Crystal & Space group & Case & Method & Result & experimental value \\
\hline
strontium zinc niobate & P$\bar{3}$m1, #164 & - & PBE & crystallographic density D$_x$ 5.487 g/cm³; mean nearest-neighbor separation 2.148 angstrom; lattice parameter a 5.719 angstrom; unit-cell edge length c 7.031 angstrom; average of the 6 shortest interatomic distances from the Zn site 2.084 angstrom & density 5.667 g/cm³ (1:2 ordered hexagonal perovskite, theoretical density from lattice parameters), a = 5.658, c = 6.929 Å (hexagonal perovskite, ceramic, 298 K) \\
ordered In$_{0.5}$AlGa$_{0.5}$S$_3$ & R3, #146 & ε$_{biax}$ = +2.4% in the (11$\bar{2}$0) plane & LDA & relative change in the (11$\bar{2}$0) interplanar spacing -1.892 % & - \\